Computed values

amorphous InGaZnO<sub>4</sub> with a low mass density of 5.24 g cm⁻³, O vacancy holding one H (charge 0; as H on metal; the missing O was bonded to 2 In and 2 Zn; nearest metals In at 2.1 Å, Zn at 2.4 Å, In at 2.4 Å, Zn at 2.6 Å and Ga at 4.1 Å) / HSE06 hybrid DFT (remark: not checked against measurements; a learned potential made the glass) / energy relative to the mean of the two neighbouring charge states (positive if this form is never stable): 0.64 eV
CH<sub>2</sub>OH adsorbate on molybdenum (110) with ethylbenzene preadsorbed at an areal density of 1.7 nm⁻², 1.75 nm² cell, PhEt: ethylbenzene / optB88-vdW//rev-vdW-DF2 (remark: the same calculation in rev-vdW-DF2 missed its lab check on clean surfaces; the search may have missed a lower arrangement of the layer) / formation energy (against CH4(g), H2O(g) and H2(g)): 0.61 eV
Ir3/Cu(111), lowest flat-lying form / r2SCAN+rVV10 / shortest Ir-Ir distance within the cluster: 2.37 Å / shortest distance to a surface Cu atom: 2.41 Å / net Bader charge on the cluster: -0.93 e / net Hirshfeld spin moment on the cluster: 2.0 μB / adhesion energy against the free cluster frozen in this shape (positive if bound): 8.91 eV
SiCl<sub>3</sub>I adsorbed on the (10-12) facet of NbSi<sub>2</sub> with Si as the terminating layer / rev-vdW-DF2 (remark: this method missed its lab check) / adsorption energy (negative if bound): -0.57 eV / formation energy (against HCl(g), SiH4(g), HI(g) and H2(g)): -3.57 eV
zinc-blende Si<sub>0.5</sub>Ge<sub>0.5</sub>, hydrogen at an interstitial site adjacent to a carbon substitutional on silicon (H<sub>i</sub>–C<sub>Si</sub>), an ordered alloy, charge 0, spin 1/2, about C3v symmetry, nucleus: Si with 4 Ge at 2.39 to 2.40 Å, 5.81 Å from the atom with the most spin, mean of 3 alike / HSE06 hybrid DFT (remark: the isotropic part lacks core polarization) / isotropic ²⁹Si hyperfine coupling a: -27.4 MHz / axial ²⁹Si hyperfine coupling b (A∥ = a + 2b): -2.77 MHz
reaction Al(CH3CH(CH2)CH3)2(iPr-amd)* → Al(CH3CH(CH2)CH3)(iPr-amd)* + CH3CH(CH2)CH3* on Al/Ni-terminated NiAl(110), iPr-amd: N,N'-diisopropylacetamidinate / r2SCAN+rVV10//rev-vdW-DF2 (remark: the same calculation in rev-vdW-DF2 missed its lab check) / activation barrier from the adsorbed reactant: 0.98 eV / energy of the transition state relative to the gas-phase reactant: -0.20 eV
one N atom replacing one O atom in amorphous In-Ga-Zn oxide (In:Ga:Zn atomic ratio 5:1:6), at an O site originally bonded to Zn at 1.91 Å, Zn at 1.93 Å, Zn at 1.94 Å, Zn at 1.98 Å, Fermi level at the conduction band minimum, against ½N2 and ½O2 / HSE06 hybrid DFT (remark: a learned potential made the glass; not checked against measurements, and a related check on crystals missed; a single hole may be bound too weakly; one site in one model) / formation energy (charge 0): 5.05 eV
TiAl3 (I4/mmm), In on Ti's site / RPBE on r2SCAN geometries (remark: not checked against measurements) / solution energy (against bulk In and bulk Ti): 3.01 eV
reaction Ru(EtCp)(dmpd)* → Ru(dmpd)* + (EtCp)* on Ru(0001) precovered with 10.1 H per nm², 1.59 nm² cell, dmpd: 2,4-dimethylpentadienyl / rev-vdW-DF2 (remark: the layer rearranges into a higher form than its reference, and a lower one may exist; the search may have missed a lower arrangement of the layer; DFT didn't follow the whole path; the saddle is mainly another motion than the bond's breaking) / Ru-C distance in the transition state (breaking bond): 2.13 Å / magnitude of the transition state's imaginary frequency (rigid slab): 60 cm-1 / net Bader charge on the adsorbate in the transition state: -0.02 e / zero-point correction to the forward barrier: -0.14 eV
amorphous SiO<sub>2</sub> surface model (OH coverage = 4.1 nm⁻²), band of the bend of OH bonded to Si (the highest in wavenumber of 4 such; one mode per cell) at the reacting site before the step O-H* + SiMe3(NMe2) → O-SiMe2(NMe2)* + CH4, 1.5 nm² cell / r2SCAN+rVV10 (remark: such values missed their lab check in r2SCAN+rVV10; one small patch, and a learned potential made the glass) / harmonic wavenumber: 1142 cm-1 / harmonic wavenumber with D in place of H: 856 cm-1
gas-phase reaction CoCp2 → Co + [CH]1[CH][CH][CH]([CH]2[CH][CH][CH][CH]2)[CH]1 / r2SCAN-D4//PBE0-D3(BJ) (remark: not checked against measurements; a ground state's spin is unsure) / reaction enthalpy at 298 K: 486.9 kJ/mol
Hf (P6<sub>3</sub>/mmc), shear displacement of 1/3[-12-10] across the (10-11) slip plane / LDA on r2SCAN geometries (remark: not checked against measurements) / unstable stacking fault energy (relaxed only along the normal): 806 mJ/m²